| Formula | Case | Functional | Remark | Result |
|---|---|---|---|---|
| atomic N adsorbed on Cu(100), with half a layer of Cl in fourfold hollows (c(2×2)) | coverage of 0.99 nm⁻² | r2SCAN+rVV10 | - | sum of the net atomic Bader charges over the adsorbate -1.17 e; ΔΦ 0.31 eV; adsorbate magnetic moment, Hirshfeld spin analysis, magnitude 0.00 μB |
| t-hafnium oxide | cobalt at an interstitial site | HSE06 hybrid DFT | this charge state isn't settled | nearest-neighbor Co-O distance (charge state -3) 1.91 Å |